Calculated properties

| Crystal | Symmetry | Case | Functional | Remark | Result |
|---|---|---|---|---|---|
| TaSiB2 | No. 166 | - | DFT (PBE) | - | average DOS within approximately ±0.2 eV of the Fermi level 0.505 states/eV per atom; mean carrier speed at the Fermi energy 5.581 10⁵ m/s |
| hcp Os | - | ε_biax = +1.6% in the (0001) plane | DFT (PBE) | - | average DOS within approximately ±0.2 eV of the Fermi level 0.633 states/eV per atom; mean carrier speed at the Fermi energy 7.517 10⁵ m/s; Drude plasma energy ħω_p averaged over directions 8.087 eV; ωp (basal plane) 7.513 eV; ωp ∥ c 9.128 eV; bulk resistivity × MFP, directional mean 5.775 10⁻¹⁶ Ω m² |
| CuPt2 | No. 164 | - | DFT (PBE) | - | average DOS within approximately ±0.2 eV of the Fermi level 0.978 states/eV per atom; mean carrier speed at the Fermi energy 4.630 10⁵ m/s |
| NbZrTi2N4 | P4/mmm | on the lattice of HfZrTi2N4 | TPSS | - | average DOS within approximately ±0.2 eV of the Fermi level 0.415 states/eV per atom |
| AlRu | No. 156 | - | DFT (PBE) | - | average DOS within approximately ±0.2 eV of the Fermi level 0.615 states/eV per atom; mean carrier speed at the Fermi energy 3.548 10⁵ m/s |
| In2Au | No. 225 | - | WC+SOC | - | average DOS within approximately ±0.2 eV of the Fermi level 0.349 states/eV per atom; mean carrier speed at the Fermi energy 11.13 10⁵ m/s |
| InAg3 | No. 25 | - | DFT (PBE) | - | average DOS within approximately ±0.2 eV of the Fermi level 0.286 states/eV per atom |
| Cu2NbTi | No. 47 | constrained to the TiMoCu2 lattice | DFT (PBEsol) | - | average DOS within approximately ±0.2 eV of the Fermi level 0.843 states/eV per atom; mean carrier speed at the Fermi energy 4.197 10⁵ m/s; Drude plasma energy ħω_p averaged over directions 6.572 eV; bulk resistivity × MFP, directional mean 6.445 10⁻¹⁶ Ω m² |
| L12 Pd3Ti | - | - | DFT (r2SCAN) | - | average DOS within approximately ±0.2 eV of the Fermi level 0.495 states/eV per atom; mean carrier speed at the Fermi energy 2.269 10⁵ m/s |
| perovskite-type Rh3ScB | - | - | DFT (PBEsol) | - | average DOS within approximately ±0.2 eV of the Fermi level 0.625 states/eV per atom; Drude plasma energy ħω_p averaged over directions 3.767 eV; bulk resistivity × MFP, directional mean 11.92 10⁻¹⁶ Ω m² |
| NbP | P-6m2 | - | DFT (PBE) | - | average DOS within approximately ±0.2 eV of the Fermi level 0.254 states/eV per atom; mean carrier speed at the Fermi energy 3.158 10⁵ m/s |
| CsCl-type RuSi | No. 221 | +0.75% [110] uniaxial strain | DFT (PBEsol) | doubtful | average DOS within approximately ±0.2 eV of the Fermi level 0.125 states/eV per atom |
| ZrHfCN | No. 156 | - | DFT (r2SCAN) | - | average DOS within approximately ±0.2 eV of the Fermi level 0.287 states/eV per atom; mean carrier speed at the Fermi energy 5.530 10⁵ m/s |
| InPd2Lu | No. 225 | constrained to the ScPd2In lattice | DFT (LDA) | - | average DOS within approximately ±0.2 eV of the Fermi level 0.444 states/eV per atom; mean carrier speed at the Fermi energy 7.398 10⁵ m/s |
| purple plague (AuAl2) | Fm-3m | +2% biaxial strain in the (001) plane | WC | - | average DOS within approximately ±0.2 eV of the Fermi level 0.304 states/eV per atom; mean carrier speed at the Fermi energy 10.57 10⁵ m/s |
| B2 GaRu | No. 221 | - | DFT (LDA) | - | average DOS within approximately ±0.2 eV of the Fermi level 0.902 states/eV per atom; mean carrier speed at the Fermi energy 4.780 10⁵ m/s |
| AuScGe | No. 186 | - | DFT (PBEsol) | doubtful | average DOS within approximately ±0.2 eV of the Fermi level 0.184 states/eV per atom |
| Al2AgTi | No. 156 | - | DFT (r2SCAN) | - | average DOS within approximately ±0.2 eV of the Fermi level 0.888 states/eV per atom; mean carrier speed at the Fermi energy 2.421 10⁵ m/s; Drude plasma energy ħω_p averaged over directions 3.641 eV; ωp (basal plane) 3.771 eV; ωp ∥ c 3.364 eV; bulk resistivity × MFP, directional mean 11.55 10⁻¹⁶ Ω m² |
| L12 AuCu3 | Pm-3m | at 12 GPa | SCAN | - | average DOS within approximately ±0.2 eV of the Fermi level 0.247 states/eV per atom |
| V2TiCN2 | No. 187 | constrained to the TiW2CN2 lattice | DFT (PBE) | - | average DOS within approximately ±0.2 eV of the Fermi level 0.582 states/eV per atom; degree of spin polarisation around EF -33.51 %; maximum atom-resolved spin moment 0.614 μB |
| VGeSi | No. 107 | - | revPBE | - | average DOS within approximately ±0.2 eV of the Fermi level 0.415 states/eV per atom; mean carrier speed at the Fermi energy 4.921 10⁵ m/s |
| AuCu3-type Pt3Y | - | - | DFT (PBEsol) | - | average DOS within approximately ±0.2 eV of the Fermi level 0.665 states/eV per atom; mean carrier speed at the Fermi energy 4.139 10⁵ m/s; Drude plasma energy ħω_p averaged over directions 4.987 eV; bulk resistivity × MFP, directional mean 10.08 10⁻¹⁶ Ω m² |
| Zn2Na | No. 227 | - | DFT (LDA) | - | average DOS within approximately ±0.2 eV of the Fermi level 0.300 states/eV per atom |
| B2 LaMg | - | -2% [001] uniaxial strain | DFT (PBEsol) | - | average DOS within approximately ±0.2 eV of the Fermi level 0.986 states/eV per atom; mean carrier speed at the Fermi energy 3.728 10⁵ m/s; Drude plasma energy ħω_p averaged over directions 3.860 eV; ωp (basal plane) 3.887 eV; ωp ∥ c 3.805 eV; bulk resistivity × MFP, directional mean 14.16 10⁻¹⁶ Ω m² |